| Compound | Symmetry | Case | Theory | Remark | Result |
|---|---|---|---|---|---|
| β-Ga2O3 | - | Se incorporated on the O sublattice (Se(O)), at the O site with 3 Ga neighbors (average distance 1.91 Å), spin moment 1 μB in the +3 charge state and 0 μB in the +2 charge state | r2SCAN | one charge is never the lowest (negative U); the host also self-traps holes; such barriers missed their lab check, and real ones can be far lower | Eb,p (classical, CC diagram, q = +2 before capture) 0.22 eV |
| ordered Hf0.5Zr0.5O2 | Pc | N interstitial (N(i)), M_tot = 0 μ_B at q = +3, M_tot = 1 μ_B at q = +2, metastable state at q = +3 | HSE06 | the host also self-traps holes; such barriers missed their lab check, and real ones can be far lower | Eb,p (classical, CC diagram, q = +2 before capture) 0.02 eV; Marcus-theory energy barrier to hole capture, initial charge +2 0.02 eV |
| rutile SnO2 | - | Ag incorporated on the Sn sublattice (Ag(Sn)), net magnetization 1 μB (q = 0), 2 μB (q = -1) | HSE06 | such barriers missed their lab check, and real ones can be far lower | classical activation energy for electron capture at charge 0, from the CC diagram 0.07 eV; Marcus barrier for electron capture in charge state 0 0.11 eV; Marcus-theory energy barrier to hole capture, initial charge -1 0.10 eV |
| anatase TiO2 | - | Mg incorporated on the Ti sublattice (Mg(Ti)), net magnetization 1 μB (q = -1), 0 μB (q = -2) | r2SCAN | one charge is never the lowest (negative U); the host also self-traps holes; from an extrapolated curve; such barriers missed their lab check, and real ones can be far lower | Eb,p (classical, CC diagram, q = -2 before capture) 0.13 eV; Marcus-theory energy barrier to hole capture, initial charge -2 0.16 eV |
| wurtzite AlN | - | C incorporated on the Al sublattice (C(Al)), M_tot = 1 μ_B at q = -2, M_tot = 0 μ_B at q = -3, metastable state at q = -3 | DD-r²SCAN | it has rearranged away from the named sites; one charge is never the lowest (negative U); one vibration describes it poorly; such barriers missed their lab check, and real ones can be far lower | classical activation energy for electron capture at charge -2, from the CC diagram 0.83 eV; Marcus barrier for electron capture in charge state -2 0.08 eV; Marcus-theory energy barrier to hole capture, initial charge -3 2.35 eV |
| 4H-SiC | - | H–Cl complex (H(i)–Cl(C)), h configuration on the C sublattice, M(q = 0) = 0 μ_B, M(q = -1) = 1 μ_B | HISS | a lower electronic state was found; the carrier changes its orbital on the way; depends on the cell's size; such barriers missed their lab check, and real ones can be far lower | classical activation energy for electron capture at charge 0, from the CC diagram 0.06 eV; Marcus barrier for electron capture in charge state 0 0.05 eV |
| B4 ZnO | - | vacancy–Na complex (V(O)–Na(Zn)), net magnetization 1 μB (q = 0), 0 μB (q = -1) | HISS | one charge is never the lowest (negative U); such barriers missed their lab check, and real ones can be far lower | classical activation energy for electron capture at charge 0, from the CC diagram 0.04 eV; Marcus barrier for electron capture in charge state 0 0.03 eV; Eb,p (classical, CC diagram, q = -1 before capture) 0.53 eV; Marcus-theory energy barrier to hole capture, initial charge -1 0.41 eV |
| monoclinic ZrO2 | - | Mn incorporated on the Zr sublattice (Mn(Zr)), net magnetization 3 μB (q = 0), 4 μB (q = -1) | r2SCAN | the host also self-traps holes; such barriers missed their lab check, and real ones can be far lower | Eb,p (classical, CC diagram, q = -1 before capture) 0.12 eV; Marcus-theory energy barrier to hole capture, initial charge -1 0.08 eV |
| A-type La2O3 | - | Ni incorporated on the La sublattice (Ni(La)), M_tot = 2 μ_B at q = -1, M_tot = 1 μ_B at q = -2, metastable state at q = -1 | HISS | it has rearranged away from the named sites; such barriers missed their lab check, and real ones can be far lower | classical activation energy for electron capture at charge -1, from the CC diagram 0.13 eV; Marcus barrier for electron capture in charge state -1 0.12 eV |
| ferroelectric orthorhombic HfO2 | - | Zr incorporated on the Hf sublattice (Zr(Hf)), net magnetization 0 μB (q = 0), 1 μB (q = -1) | DD-r²SCAN | from an extrapolated curve; such barriers missed their lab check, and real ones can be far lower | classical activation energy for electron capture at charge 0, from the CC diagram 0.00 eV; Marcus barrier for electron capture in charge state 0 0.01 eV |
| zinc-blende GaAs | F-43m | H–Ga complex (H(i)–Ga(As)), net magnetization 0 μB (q = +1), 1 μB (q = 0) | DD-r²SCAN | the spin is unsure; from an extrapolated curve; such barriers missed their lab check, and real ones can be far lower | classical activation energy for electron capture at charge +1, from the CC diagram 0.29 eV; Eb,p (classical, CC diagram, q = 0 before capture) 0.00 eV |
| wurtzite GaN | - | Ta interstitial (Ta(i)), net magnetization 0 μB (q = +5), 1 μB (q = +4) | DD-r²SCAN | the same atoms are lower as another defect; an unsure charge correction; from an extrapolated curve; such barriers missed their lab check, and real ones can be far lower | classical activation energy for electron capture at charge +5, from the CC diagram 1.36 eV |
| diamond cubic Si | Fd-3m | Te–Sb complex (Te(Si)–Sb(Si)), net magnetization 1 μB (q = +2), 0 μB (q = +1) | DD-r²SCAN | it has rearranged away from the named sites; the pair isn't bound at some charges; one vibration describes it poorly; such barriers missed their lab check, and real ones can be far lower | Eb,p (classical, CC diagram, q = +1 before capture) 0.06 eV |
| cubic In2O3 | - | vacancy–Ti complex (V(In)–Ti(In)), on In bonded to 6 O at 2.18 Å on average and In bonded to 6 O at 2.19 Å on average, magnetization 1 μB per cell at charge +1 and 0 μB per cell at charge 0 | HSE06 | one charge is never the lowest (negative U); the host also self-traps holes; from an extrapolated curve; such barriers missed their lab check, and real ones can be far lower | Eb,p (classical, CC diagram, q = 0 before capture) 0.04 eV |
| beta-Si3N4 | - | P incorporated on the Si sublattice (P(Si)), M_tot = 1 μ_B at q = 0, M_tot = 0 μ_B at q = -1, metastable state at q = 0 | r2SCAN | one charge is never the lowest (negative U); it has rearranged away from the named sites; one vibration describes it poorly; the carrier moves to other atoms on the way, and a lower barrier may exist; such barriers missed their lab check, and real ones can be far lower | Eb,p (classical, CC diagram, q = -1 before capture) 0.29 eV; Marcus-theory energy barrier to hole capture, initial charge -1 0.01 eV |
| zinc-blende ZnS | - | N incorporated on the S sublattice (N(S)), net magnetization 1 μB (q = 0), 0 μB (q = -1) | DD-r²SCAN | one vibration describes it poorly; from an extrapolated curve; such barriers missed their lab check, and real ones can be far lower | Eb,p (classical, CC diagram, q = -1 before capture) 0.00 eV |
| zinc-blende GaP | F-43m | P interstitial (P(i)), M_tot = 0 μ_B at q = +1, M_tot = 1 μ_B at q = 0, metastable state at q = +1 | HSE06 | such barriers missed their lab check, and real ones can be far lower | Eb,p (classical, CC diagram, q = 0 before capture) 0.07 eV; Marcus-theory energy barrier to hole capture, initial charge 0 0.04 eV |